{"compound": "reaction (Cp)* → cyclo[CCHCHCHCH]* + H* on Si-terminated CoSi2(111) precovered with 16.1 Si per nm²", "system": "1.12 nm² surface supercell", "method": "harmonic transition-state theory on r2SCAN+rVV10//rev-vdW-DF2", "remark": "the same calculation in rev-vdW-DF2 missed its lab check on clean surfaces' barriers; the barrier may be too high, as the path starts above the reactants' lowest state", "200 °C forward rate constant, log10(k/s⁻¹)": -1.9, "300 °C forward rate constant, log10(k/s⁻¹)": 0.9, "400 °C forward rate constant, log10(k/s⁻¹)": 2.9, "log10 of the backward rate constant in site⁻¹ s⁻¹ at 300 °C and unit coverages": 2.3}
{"compound": "the reaction Ni(Me-amd)* + H* → Ni* + HMe-amd* on Al/Ni-terminated NiAl(110)", "system": "HMe-amd: N,N'-dimethylacetamidine, Me-amd: N,N'-dimethylacetamidinate", "method": "harmonic transition-state theory on rev-vdW-DF2", "remark": "this method missed its lab check on barriers; the saddle is only one stage's, and another may be higher; DFT didn't follow the whole path", "log10 of the forward rate constant in site⁻¹ s⁻¹ at 200 °C and unit coverages": 1.8, "log10 of the forward rate constant in site⁻¹ s⁻¹ at 300 °C and unit coverages": 3.8, "log10 of the forward rate constant in site⁻¹ s⁻¹ at 400 °C and unit coverages": 5.2, "log10 of the backward rate constant in site⁻¹ s⁻¹ at 300 °C and unit coverages": 11.4}
{"compound": "decomposition of the AlCl adsorbate to Al and Cl adatoms on cobalt (0001)", "method": "harmonic transition-state theory on r2SCAN+rVV10//rev-vdW-DF2", "remark": "the same calculation in rev-vdW-DF2 missed its lab check on barriers", "200 °C forward rate constant, log10(k/s⁻¹)": 3.9, "300 °C forward rate constant, log10(k/s⁻¹)": 5.4, "400 °C forward rate constant, log10(k/s⁻¹)": 6.4, "log10 of the backward rate constant in site⁻¹ s⁻¹ at 300 °C and unit coverages": 10.9, "log10 of the reaction probability per incident gas molecule at 300 °C": 0.0}
{"compound": "reaction EtCpH* → (EtCp)* + H* on Ru/Si-terminated CsCl-type RuSi(110)", "system": "EtCpH: 1-ethylcyclopentadiene", "method": "harmonic transition-state theory on r2SCAN+rVV10//rev-vdW-DF2", "remark": "the same calculation in rev-vdW-DF2 missed its lab check on barriers", "200 °C forward rate constant, log10(k/s⁻¹)": 5.3, "300 °C forward rate constant, log10(k/s⁻¹)": 6.8, "400 °C forward rate constant, log10(k/s⁻¹)": 7.8, "log10 of the backward rate constant in site⁻¹ s⁻¹ at 300 °C and unit coverages": 6.9, "log10 of the reaction probability per incident gas molecule at 300 °C": 0.0}
{"compound": "the reaction IrO(acac)* → IrO* + acac* on Ir(111)", "system": "acac: acetylacetonate", "method": "harmonic transition-state theory on r2SCAN+rVV10//rev-vdW-DF2", "remark": "the same calculation in rev-vdW-DF2 missed its lab check on barriers; DFT didn't follow the whole path; the saddle is mainly another motion than the bond's breaking", "200 °C forward rate constant, log10(k/s⁻¹)": 7.4, "300 °C forward rate constant, log10(k/s⁻¹)": 8.3, "400 °C forward rate constant, log10(k/s⁻¹)": 9.0, "log10 of the backward rate constant in site⁻¹ s⁻¹ at 300 °C and unit coverages": 3.5}
{"compound": "elementary step Mo(CH2CHCH2)(CO)2* + * → Mo(CO)2* + CH2CHCH2* on Mo(110)", "method": "harmonic transition-state theory on optB88-vdW//rev-vdW-DF2", "remark": "the same calculation in rev-vdW-DF2 missed its lab check on barriers; the barrier may be too low, as DFT didn't follow the whole path", "200 °C forward rate constant, log10(k/s⁻¹)": 5.9, "300 °C forward rate constant, log10(k/s⁻¹)": 7.1, "400 °C forward rate constant, log10(k/s⁻¹)": 8.0, "log10 of the backward rate constant in site⁻¹ s⁻¹ at 300 °C and unit coverages": 5.8}
{"compound": "the reaction CH3C* → CH2C* + H* on Si-terminated Mo5Si3(110)", "method": "harmonic transition-state theory on rev-vdW-DF2", "remark": "this method missed its lab check on barriers", "200 °C forward rate constant, log10(k/s⁻¹)": 7.3, "300 °C forward rate constant, log10(k/s⁻¹)": 8.2, "400 °C forward rate constant, log10(k/s⁻¹)": 8.8, "log10 of the backward rate constant in site⁻¹ s⁻¹ at 300 °C and unit coverages": 8.4}
{"compound": "surface reaction CH3N(CH3)CHO* + O* ⟶ CH3N(CH3)CO* + OH* on the Cu(111) slab", "method": "harmonic transition-state theory on rev-vdW-DF2", "remark": "this method missed its lab check on barriers", "log10 of the forward rate constant in site⁻¹ s⁻¹ at 200 °C and unit coverages": 6.3, "log10 of the forward rate constant in site⁻¹ s⁻¹ at 300 °C and unit coverages": 7.5, "log10 of the forward rate constant in site⁻¹ s⁻¹ at 400 °C and unit coverages": 8.3, "log10 of the backward rate constant in site⁻¹ s⁻¹ at 300 °C and unit coverages": 5.6}